hydroxylated monoclinic HfO2 (-111) facet with 2.3 terminal OH and 2.3 μ-OH groups per nm², C atom (in C6H18N3Sn; bonded to 3 H and N; one of 6 alike) of the adsorbed product of the step O-H* + Sn(NMe2)4 → O-Sn(NMe2)3* + HNMe2, coverage = 0.76/nm2
functional: PBEsol ΔSCF on r2SCAN+rVV10 geometries
remark: its lab check passed, but had no case like this; the product may have lower forms
core-level C 1s binding energy (from the vacuum level of the adsorbate-free surface, calibrated to one measured line): 290.32 eV

the product complex of the gas-phase abstraction Al(CH3CH(CH3)O)(CH3)2 + O → Al(CH3C(CH3)O)(CH3)2 + OH, triplet
functional: ωB97X-D3(BJ)
entropy at 298 K and 1 bar relative to the separated reactants: -109.1 J/(mol K)
Al-O distance (additional bond between the two reactants): 1.71 Å
Al-O Mayer bond order (additional bond between the two reactants): 1.20
total Hirshfeld charge on the first reactant's atoms: 0.42 e
net spin population on the first reactant's atoms: 1.97

amorphous oxide with a metal composition of In:Ga:Zn = 5:1:6, O atom (bonded to 2 In and 2 Zn at 2.02 to 2.22 Å), quenched sample no. 5, free of defects
functional: LAK on r2SCAN geometries
remark: such values missed their lab check; a learned potential made the glass
quadrupole coupling C_Q of ¹⁷O: -1.83 MHz

adsorbate-free Pt(111) surface, ordered monolayer of the phosphonic acid C6H2F5O3P (R-PO(OH)2 → RPO3H* + ½ H2, R = pentafluorophenyl), 3.75 molecules per square nanometre, with 2 in the computational cell
functional: rev-vdW-DF2
remark: this kind of calculation missed its lab check; includes a rearrangement of the surface
monolayer thickness (from the uncoated surface's top atom to the molecules', not counting H): 8.8 Å

clean GaN(10-10) slab, Ru atom (in O4Ru; bonded to 4 O, and to N of the surface) of reacted RuO4 (split into O3Ru (on Ga and N) and O (on Ga)), coverage = 1.01/nm2
functional: r2SCAN+rVV10
remark: other products may be lower
shortest bond length Ru-O: 1.67 Å
longest bond length Ru-O: 2.14 Å
bond length Ru-N (to the surface): 2.13 Å
height above the adsorbate-free surface's top heavy atom: 1.8 Å

thermal ALD of Rh on Rh(211) using Rh(EtCp)(COD) followed by H2, doses: 10 Pa for 2 s then 100 Pa for 10 s, with 5 s purges, cod: 1,5-cyclooctadiene
functional: a mean-field microkinetic model on optB88-vdW//rev-vdW-DF2 (worse than guessing on published processes)
remark: this model missed its lab check; every site acts as a step edge in the model; the precursor already loosens a ligand as it lands; the model has no sink for the precursor's carbon, so any that stays limits growth; no sign that the precursor is stable
highest temperature of the ALD window (scanned from 50 to 400 °C): 400 °C

single Cr atom adsorbed at a close-packed step of Au(100)
functional: DFT-PBEsol
remark: the same calculation in r2SCAN+rVV10 missed its lab check on metal adatoms
adsorption energy at the step's foot, from the free atom (negative if bound): -3.515 eV

cleavage of the Si–O bond of Si(CH3)2(OH)–OSi(OH)3, a molecular model of a low-κ organosilicate dielectric, by HF together with HCl in water, associative mechanism, 3 additional explicit waters, preformed etchant complex at 1 mol/L
functional: ωB97M-V/SMD//B3LYP-D4
remark: this method missed its lab check
electronic energy of the reactant complex relative to the separated reactants: -71.2 kJ/mol
electronic energy of the first transition state relative to the separated reactants (Si-F forms and 2 H transfers): -32.7 kJ/mol
electronic energy of the intermediate relative to the separated reactants (adduct): -45.0 kJ/mol
electronic energy of the second transition state relative to the separated reactants (Si-O breaks and 2 H transfers): -12.4 kJ/mol
electronic energy of the product complex relative to the separated reactants: -81.3 kJ/mol

HfZrO4 [Pc], Ta on Hf's site next to interstitial H, net spin 0 μB at charge +2 and 1 μB at charge +1
functional: DFT (r2SCAN)
remark: one charge is never the lowest (negative U); the pair isn't bound at some charges; from an extrapolated curve; such barriers missed their lab check, and real ones can be far lower
classical capture barrier from the configuration-coordinate curves (electron capture at charge +2): 0.00 eV
Marcus capture barrier (electron capture at charge +2): 0.00 eV

hydroxylated (101) face of α-cristobalite SiO2 with 4.9 OH nm⁻² present as single silanols, band of the rock of CH2 bonded to C and O (mixed with the O-C stretch of CH2 bonded to C and O; the 2nd highest in wavenumber of 3 such; one mode per cell) at the reacting site after the step O-HfCl3* + glycol → O-HfCl2(OCH2CH2OH)* + HCl (earlier: HfCl4 binds at O-H and loses Cl as HCl), computational cell 1.6 nm² in area
functional: r2SCAN+rVV10
remark: the product may have lower forms
share of the named motion in the band: 41 %

amorphous oxide with a metal composition of In:Ga:Zn = 2:1:3, Zn atom (bonded to 4 O; 2.47 Å from the defect) at an O vacancy (charge 0; the missing O was bonded to 2 In and 2 Zn; nearest metals In at 1.6 Å, Zn at 1.8 Å, In at 2.3 Å, Zn at 2.5 Å and Zn at 3.4 Å)
functional: LAK on r2SCAN geometries
remark: such values missed their lab check; a learned potential made the glass
quadrupole coupling C_Q of ⁶⁷Zn: 30.4 MHz

Ru(0001) with a (2×2) O adlayer at quarter-monolayer coverage in hcp hollows, band of the umbrella of CH3 bonded to C (one mode per cell) at the reacting site after the step Pt(MeCp)Me3 → Pt(MeCp)Me2* + Me*, computational cell 1.0 nm² in area
functional: rev-vdW-DF2
remark: not checked against measurements; the product may have lower forms
infrared intensity (per cell, field normal to the surface): 0.3 km/mol

Mo2C [Pbcn, no. 60], nitrogen trapped by the molybdenum vacancy, N coordinated to 5 Mo, host C in off-lattice positions
functional: DFT (r2SCAN)
vibrational energy ħω of N in the fixed host (lowest of three modes): 53 meV
vibrational energy ħω of N in the fixed host (middle of three modes): 68 meV
vibrational energy ħω of N in the fixed host (highest of three modes): 72 meV

α-Al2O3 [R-3c], Pt on Al's site, net spin 2 μB at charge -1 and 1 μB at charge -2
functional: hybrid DFT (HSE06)
remark: one charge is never the lowest (negative U); such values missed their lab check
relaxation energy (charge -1, from the geometry of charge -2): 2.42 eV
Huang Rhys factor (charge -1, from the geometry of charge -2): 100
effective phonon energy (charge -1, along the -1/-2 configuration coordinate): 20 meV
relaxation energy (charge -2, from the geometry of charge -1): 1.77 eV
Huang Rhys factor (charge -2, from the geometry of charge -1): 99
effective phonon energy (charge -2, along the -1/-2 configuration coordinate): 14 meV

adsorbed (CH3)3CNH2 on the Al-terminated (110) surface of Al3Ta at a preadsorbed Al coverage of 17.2 atoms nm⁻², slab area 1.4 × 10⁻¹⁴ cm² per cell
functional: optB88-vdW//rev-vdW-DF2
remark: the same calculation in rev-vdW-DF2 missed its lab check on clean surfaces
adsorption energy (negative if bound): -1.07 eV
change in adsorption energy from the clean surface (positive if weaker): 0.16 eV

low-density amorphous InGaZnO4 (5.24 g/cm³), Zn atom (bonded to 4 O; 1.80 Å from the defect) at an O vacancy (charge +2; the missing O was bonded to 1 In, 1 Ga and 1 Zn; nearest metals Zn at 1.8 Å, In at 2.3 Å, Ga at 2.5 Å, Ga at 3.5 Å and In at 4.0 Å)
functional: LAK on r2SCAN geometries
remark: such values missed their lab check; a learned potential made the glass; includes a lasting rearrangement of the glass
quadrupole coupling C_Q of ⁶⁷Zn: -22.4 MHz

AlH(CH3)2* → AlH(CH3)* + CH3* on the Al/Rh-terminated RhAl(110) surface with 15.8 preadsorbed Al atoms/nm², slab area 1.01 × 10⁻¹⁴ cm² per cell
functional: harmonic transition-state theory on rev-vdW-DF2
remark: this method missed its lab check on clean surfaces' barriers; the surface itself rearranges; an adsorbed state may be short-lived
log10 of the backward rate constant in s⁻¹ (300 °C, per site at unit coverages): 10.4

glassy In2O3, 72 In atoms, quenched sample no. 6, free of defects
functional: r2SCAN with semicore states
remark: such values missed their lab check, which had only other elements; a learned potential made the glass
mean size of the quadrupole coupling C_Q of ¹¹⁵In (over all): 207 MHz
mean size of the quadrupole coupling C_Q of ¹¹⁵In (over the 3 bonded to 4 O): 252 MHz
mean size of the quadrupole coupling C_Q of ¹¹⁵In (over the 25 bonded to 5 O): 226 MHz
mean size of the quadrupole coupling C_Q of ¹¹⁵In (over the 43 bonded to 6 O): 194 MHz

amorphous oxide with a metal composition of In:Ga:Zn = 3:2:1, O atom (bonded to 3 In and 1 Zn; 3.92 Å from the defect) at interstitial H (charge -1; as H on metal; nearest metals Zn at 1.7 Å, In at 1.8 Å, In at 2.6 Å, In at 3.3 Å and Ga at 3.7 Å)
functional: LAK on r2SCAN geometries
remark: such values missed their lab check; a learned potential made the glass; usually not the lowest form at this charge
quadrupole coupling C_Q of ¹⁷O: 2.76 MHz

IrCl(CO)3 adsorbed on Al/Ir-terminated IrAl(110) precovered with 3.9 Al per nm², 1.02 nm² cell
functional: r2SCAN+rVV10//rev-vdW-DF2
remark: the same calculation in rev-vdW-DF2 missed its lab check on clean surfaces; an adsorbed state may be short-lived; it may split as it lands; the clean surface was searched harder than the layer
change in adsorption energy from the clean surface (positive if weaker): 0.26 eV

β-Si3N4(0001) functionalized with NH2 at 6.0/nm² and NH at 6.0/nm², band of the N-H stretch of weakly hydrogen-bonded NH bonded to two Si (2 modes per cell) at the reacting site before the step N-H* + SiHCl3 → N-SiHCl2* + HCl, computational cell 1.5 nm² in area
functional: DFT-PBEsol
mean length of the stretching bonds: 1.040 Å

H:GaP(001)-2×2, neutral Be atom on Ga's site, one H per dimer, 1.18 nm² cell
functional: RPBE//r2SCAN+rVV10
remark: r2SCAN+rVV10 missed its lab check; may include the trapping of the dopant's carrier
segregation energy from the tenth atomic layer to the second atomic layer (negative if favourable): 0.28 eV
segregation energy from the tenth atomic layer to the fourth atomic layer (negative if favourable): -0.18 eV
segregation energy from the tenth atomic layer to the sixth atomic layer (negative if favourable): -0.02 eV
segregation energy from the tenth atomic layer to the eighth atomic layer (negative if favourable): -0.04 eV

Al3Hf [I4/mmm, no. 139], free-standing (112) slab, 1.41 nm thick,, Al3Ti-type (D0₂₂), 6 atomic layers, at 300 K, current direction [11-1]
functional: PBEsol + non-self-consistent spin-orbit coupling on rescaled r2SCAN geometries
remark: not checked against measurements
ballistic conductance per width: 6.30 G₀/nm
ballistic conductance per cross-sectional area: 0.347 ×10¹⁵ S/m²
ratio to the bulk's ballistic conductance per area: 0.723
ratio to the bulk's conductivity (at the same constant relaxation time): 0.408

wurtzite AlN with 8.33% Ca and 8.33% Ti on the cation sublattice, ε = 0% (biaxial), (0001) film, Al40Ca4Ti4N48 SQS supercell, collective wurtzite-to-wurtzite inversion via the layered-hexagonal geometry
functional: DFT (r2SCAN)
remark: the same calculation in r2SCAN+rVV10 missed its lab check; real films switch at far lower fields
intrinsic coercive field from the path's steepest slope (forward): 32.9 MV/cm
intrinsic coercive field from the path's steepest slope (backward): 31.7 MV/cm